DFT results

hexagonal NiCo$_{2}$Ru (space group P$\bar{6}$m2) | SevenNet-l3i5 (machine-learned potential) | energy of formation 0.12 eV/atom
rhombohedral SrBaNCl (space group R3m) | hybrid DFT (HSE06) | calculated widest gap near the Fermi level 2.533 eV | calculated gap between filled and empty levels 2.533 eV
tetragonal Ag$_{3}$Ba$_{2}$Se$_{2}$S$_{2}$(100) surface (space group I4/mmm), film thickness 9.5 Å | DFT (r2SCAN) | work function 5.04 eV
MoMn2Al, (110) film, about 8 Å thick | DFT (LDA) | work function 4.74 eV
Au3In2Bi2 (space group C2/m), (001) surface, 11.5 Å film | DFT (PBEsol) | surface energy 0.30 J/m2
monoclinic KCl$_{2}$ (space group C2/m) | hybrid DFT (HSE06) | shortest distance between two atoms 2.026 Å
trigonal GaRbPH(11$\bar{2}$0) surface (space group P3m1), film thickness 5.9 Å | MS1 | electron affinity 1.89 eV
tetragonal Al$_{2}$GaY (space group P4/mmm), Sn-for-Al substitution (SnAl), 1 of 16 replaced | DFT (PBEsol) | substitution energy -0.01 eV
cubic AgCo$_{4}$Hf (space group F$\bar{4}$3m), neutral Ag-on-Hf antisite defect (AgHf), 24-atom simulation cell | HSE12s | density of states within about 0.4 eV of the Fermi level 0.322 states/eV per atom | spin polarisation near the Fermi level -3.11 % | net spin moment of the cell 30.54 μB | largest spin moment on one atom 2.192 μB
trigonal Al$_{6}$In$_{2}$P$_{5}$As$_{3}$ (space group P3m1), neutral In-on-P antisite defect (InP) (site 5 of 5), 48-atom cell, μ$_{i}$ = μ$_{i}$(pure element) | DFT (LDA) (remark: doubtful: it includes the strain energy of another functional's geometry) | defect formation energy 3.59 eV
rhombohedral Ga$_{3}$As$_{2}$Sb (space group R3), neutral Ga vacancy (VGa) (site 1 of 4), 24-atom simulation cell | WC | calculated gap between filled and empty levels 0.000 eV
rhombohedral SnGe$_{2}$Si$_{3}$N$_{8}$ (space group R$\bar{3}$m), P-for-N substitution (PN) (next to 1 Ge and 3 Si), 1 of 16 replaced | GAM (remark: doubtful: it includes the strain energy of another functional's geometry) | substitution energy 1.97 eV